DFT results

When Mo₃NiB₃ (molybdenum nickel boride) in Cmcm (face: (0 1 0), rich: Mo) is calculated with r²SCAN, the surface energy of the lowest termination of (010) at the Mo-rich limit is 3.21 J/m².